{"formula": "a-InZnO (In:Zn = 1:5)", "case": "Zn atom (bonded to 4 O and 1 H; to 4 O without the defect; 2.12 Å from the defect) at an O vacancy with one H 2.7 Å away (charge -1; as H on metal; the missing O was bonded to 4 Zn; the metals nearest to the vacant site are Zn at 1.6 Å, Zn at 1.7 Å, Zn at 1.7 Å, Zn at 2.8 Å and Zn at 3.1 Å)", "xc": "r²SCAN", "remark": "such values missed their lab check; a learned potential made the glass; metals trap two of the electrons, and in HSE06 such forms are almost never as stable as charge +1", "⁶⁷Zn NMR quadrupolar coupling parameter C_Q [MHz]": 28.9, "electric-field-gradient (EFG) asymmetry η": 0.65}
{"formula": "unsupported 8-cation-layer HfO2 (011) slab cleaved from the antipolar Pbca phase", "case": "indexed with a = 10.0 Å, b = 5.2 Å, c = 5.0 Å, coverage of 6 H2O per 72 Å² on each surface", "xc": "r2SCAN on r2SCAN+rVV10 geometries", "remark": "not checked against measurements; some molecules are loosely bound and turn easily; sensitive to the arrangement of H", "magnitude of the vacuum-level step across the film [eV]": 0.00}